{"compound": "slab model of the orthorhombic Pca21 Hf0.5Zr0.5O2 (001) surface (free-standing, 6 cation layers)", "system": "polar axis ∥ c, alternating Hf/Zr planes, 1 × (O → 2 Cl) per face per 26 Å², +/− faces from as-cut P", "method": "r2SCAN+rVV10", "remark": "not checked against measurements; the film left that phase as it relaxed, and what it became depends on the search", "effective coordination number (ECN) in cation layer 1, counting from the positively polarised face": 5.4, "effective coordination number (ECN) in cation layer 2, counting from the positively polarised face": 6.6, "effective coordination number (ECN) in cation layer 3, counting from the positively polarised face": 6.8, "effective coordination number (ECN) in cation layer 4, counting from the positively polarised face": 6.8, "effective coordination number (ECN) in cation layer 5, counting from the positively polarised face": 6.7, "effective coordination number (ECN) in cation layer 6, counting from the positively polarised face": 6.2}
{"compound": "a free-standing (111) film of 5 cation layers cut from polar orthorhombic (Pca21) HfO2", "system": "polar axis c, with 1 × (F⁻ added on the positive face and O replaced by F on the negative face) per 45 Å² cell", "method": "r2SCAN+rVV10", "remark": "not checked against measurements", "effective coordination number (ECN) in cation layer 1, counting from the positively polarised face": 5.9, "effective coordination number (ECN) in cation layer 2, counting from the positively polarised face": 6.8, "effective coordination number (ECN) in cation layer 3, counting from the positively polarised face": 6.8, "effective coordination number (ECN) in cation layer 4, counting from the positively polarised face": 6.8, "effective coordination number (ECN) in cation layer 5, counting from the positively polarised face": 5.9}